{"compound": "BeCN₂", "space_group": "P3̄c1", "method": "r²SCAN", "bulk modulus [GPa]": 126}
{"compound": "PdSiSr", "space_group": "P2₁3", "method": "r²SCAN", "volume [Å³ per atom]": 23}
{"compound": "Be₃₁C₁₆Mg", "space_group": "I4̄3m", "system": "H interstitial", "method": "the study of a defect (r2SCAN+rVV10, against HSE06's band edges)", "defect's formation energy in mid-gap, under the growth that favours it [eV]": 2.84}
{"compound": "C₁₃Fe₄O₁₂S₄", "space_group": "P1̄", "method": "G0W0@r2SCAN", "theoretical excess of the least direct gap over the band gap by G0W0, before the exciton [eV]": 0.00}
{"compound": "Au₂CsLuSb₂", "space_group": "P6₃/mmc", "method": "r²SCAN", "density [g/cm³]": 8.67, "energy above competing phases [meV/atom]": 5, "cohesive energy [eV/atom]": 3.57, "states at Fermi level [per eV per atom]": 0.48}
{"compound": "BiO₄Y", "space_group": "I4₁/amd", "method": "r²SCAN", "energy of formation [eV per atom]": -2.0}
{"compound": "InIrNi₆", "space_group": "Fm3̄m", "method": "r²SCAN", "density [g/cm³]": 11.36, "energy above competing phases [meV/atom]": 52, "cohesive energy [eV/atom]": 4.69, "states at Fermi level [per eV per atom]": 0.80}
{"compound": "Al₂CuN₄P", "space_group": "I4̄2m", "method": "r²SCAN", "bulk modulus [GPa]": 219}
{"compound": "Zr2O2N", "space_group": "P-3m1", "method": "r²SCAN", "volume [Å³ per atom]": 12}
{"compound": "Ag₃Al₄BiO₁₂", "space_group": "Im3̄", "method": "r²SCAN", "theoretical band gap [eV]": 1.2}
{"compound": "N₄Re₂Zn", "space_group": "P6₃/mmc", "method": "r²SCAN", "density [g/cm³]": 10.44}
{"compound": "In₁₆S₁₆Se₇Tl", "space_group": "Pmm2", "system": "spin polarization neglected", "method": "HSEsol", "volume [Å³ per atom]": 30}
{"compound": "CuF₆Nb₈S₁₆Si₂", "space_group": "P3m1", "method": "vdW-DF3-opt2", "volume [Å³ per atom]": 19}
{"compound": "Ba₆F₆OSe₂", "space_group": "P3̄1m", "method": "r²SCAN", "bulk modulus [GPa]": 47}
{"compound": "B₇BaIr₄KN₇Pt₂Te₁₂Tl", "space_group": "P3", "method": "r2SCAN+rVV10", "net moment [μB per atom]": 0.0}
{"compound": "Ge₄Zr₅", "space_group": "P4₁2₁2", "method": "r²SCAN", "theoretical band gap [eV]": 0.0}
{"compound": "w-BN", "system": "N monovacancy", "method": "the study of a defect in DD-RSH-CAM (with r2SCAN's lattice and size correction)", "anion vacancy's donor level below the conduction-band bottom, by DD-RSH-CAM [eV]": 2.60, "defect's acceptor level by DD-RSH-CAM, above the valence-band top [eV]": 4.78, "defect's deepest level by DD-RSH-CAM, from the nearer band edge [eV]": 2.60}
{"compound": "Sr3CaBi12", "space_group": "P4/mmm", "method": "r2SCAN+rVV10", "bulk modulus [GPa]": 49}
{"compound": "HfOSe", "space_group": "P2₁3", "system": "N substitutional on O", "method": "the study of a defect (r2SCAN+rVV10, against HSE06's band edges)", "defect's formation energy in mid-gap, under the growth that favours it [eV]": 0.21}
{"compound": "YNi2", "space_group": "P6/mmm", "system": "(10-12) surface, no spin", "method": "LDA", "work function [eV]": 3.8}
{"compound": "CaF₆HgRb₂", "space_group": "P2₁/c", "method": "r²SCAN", "volume [Å³ per atom]": 18}
{"compound": "AsHgK", "space_group": "P6₃/mmc", "method": "r2SCAN+rVV10", "net moment [μB per atom]": 0.0}
{"compound": "(210) Ge₂NiO₆ surface", "space_group": "P4₂/mnm", "system": "spin polarization neglected", "method": "r²SCAN", "surface energy [J/m²]": 1.3}
{"compound": "(0001) S₂Sn surface", "space_group": "P3̄", "method": "r2SCAN+rVV10", "surface energy [J/m²]": 0.1}
{"compound": "BaGe₂O₅", "space_group": "Cmce", "system": "neutral O monovacancy, O-rich", "method": "r²SCAN", "defect formation energy [eV]": 3.1}
{"compound": "Cu₂Ho₃Si₄", "space_group": "P6̄2m", "method": "r²SCAN", "mean energy of a set of vacancies [eV]": 2.07}
{"compound": "Ca3AuN", "space_group": "Pm-3m", "system": "neutral N vacancy", "method": "r²SCAN", "change of the net moment by a vacancy [μB]": 0.00}
{"compound": "K2NaBiO4", "space_group": "P2/c", "method": "r2SCAN+rVV10", "density [g/cm³]": 5.12, "energy above competing phases [meV/atom]": -5, "cohesive energy [eV/atom]": 3.63}
{"compound": "HgMgO₂", "space_group": "R3̄m", "method": "DD-r2SCANH with spin-orbit coupling", "excess of the least direct gap over the band gap by DD-r2SCANH [eV]": 0.54}
{"compound": "YAu3Te3", "space_group": "R-3", "method": "r2SCAN+rVV10", "volume [Å³ per atom]": 27}
{"compound": "KSc5O2", "space_group": "P-6m2", "method": "r²SCAN", "density [g/cm³]": 3.16, "energy above competing phases [meV/atom]": 161, "cohesive energy [eV/atom]": 4.78, "states at Fermi level [per eV per atom]": 0.30}
{"compound": "(101) Mg₂N₃P surface", "space_group": "Cc", "method": "r²SCAN", "remark": "may be polar", "surface energy [J/m²]": 2.1}